Calculated properties

Ru(0001) (clean), band of the symmetric Ru-F stretch of F bonded to three Ru (one mode per cell) at the reacting site before the step WF5* → WF4* + F* (earlier: WF6 dissociates at its bond to F), 1.0 nm² cell by r²SCAN+rVV10 -> average bond length for the stretching mode 2.245 angstrom, longitudinal interatomic force constant (Cartesian IFC) of the bond 2.3 eV/Å²
Ge(100)-(2×1):H,SH (one of each per dimer, SH at the same end of every dimer in a row), band of the antisymmetric C-H stretch of CH3 bonded to N (the lower in wavenumber of 2 such; 9 modes per cell) at the reacting site after the step S-H* + Hf(NMe2)4 → S-Hf(NMe2)3* + HNMe2, 1.3 nm² cell by r²SCAN+rVV10 (remark: the product may have lower forms) -> average bond length for the stretching mode 1.101 angstrom, longitudinal interatomic force constant (Cartesian IFC) of the bond 27.6 eV/Å²
clean TiN(100), band of the Hf-Cl stretch of Cl bonded to Hf and Ti (2 modes per cell) at the reacting site after the step HfCl4 → HfCl3* + Cl*, 1.2 nm² cell by DFT (PBEsol) (remark: the product may have lower forms) -> average bond length for the stretching mode 2.362 angstrom
amorphous InGaZnO4 surface model (OH coverage = 6.9 nm⁻²), band of the antisymmetric Zn-O stretch of O bonded to Hf and two Zn (one mode per cell) at the reacting site before the step O-H* + O-HfCl3* → (O)2HfCl2* + HCl (earlier: HfCl4 binds at O-H and loses Cl as HCl), 1.2 nm² cell by r²SCAN+rVV10 (remark: one small patch, and a learned potential made the glass) -> average bond length for the stretching mode 1.970 angstrom, longitudinal interatomic force constant (Cartesian IFC) of the bond 5.5 eV/Å²
α-cristobalite SiO2(101) with 4.9 single silanols per nm², band of the Hf-N stretch of N bonded to two C and Hf (mixed with the skeletal bend at N bonded to two C and Hf; symmetric N-C stretch of CH3 bonded to N; one mode per cell) at the reacting site before the step O-Hf(C5H5)(NMe2)(OH)* + H2O → O-Hf(C5H5)(OH)2* + HNMe2 (earlier: HfCp(NMe2)3 binds at O-H and loses NMe2 as HNMe2, then H2O replaces the grafted group's NMe2 with OH, releasing HNMe2), 1.6 nm² cell by DFT (PBEsol) -> average bond length for the stretching mode 2.047 angstrom
Ir(111) (clean), band of the symmetric C-H stretch of CH3 bonded to C (the higher in wavenumber of 2 such; one mode per cell) at the reacting site after the step ZnEt2 → ZnEt* + Et*, 1.0 nm² cell by r²SCAN+rVV10 (remark: the product may have lower forms) -> average bond length for the stretching mode 1.096 angstrom
hydroxyl-terminated α-Al2O3(0001) (15.3 μ-OH/nm²), band of the O-H stretch of OH bonded to two Al (the lower in wavenumber of 2 such; one mode per cell) at the reacting site before the step O-H* + Si(nPr)Cl3 → O-Si(nPr)Cl2* + HCl, 1.4 nm² cell by DFT (PBEsol) -> average bond length for the stretching mode 0.973 angstrom
otherwise H-covered Si(110), band of the Si-H stretch of SiH bonded to three Si (2 modes per cell) beside the reacting site before the step SiH2Cl2(g) → SiH2Cl* + Cl* (at two bonded surface atoms (bare Si and bare Si)), 1.3 nm² cell by r²SCAN+rVV10 -> average bond length for the stretching mode 1.495 angstrom, longitudinal interatomic force constant (Cartesian IFC) of the bond 15.8 eV/Å²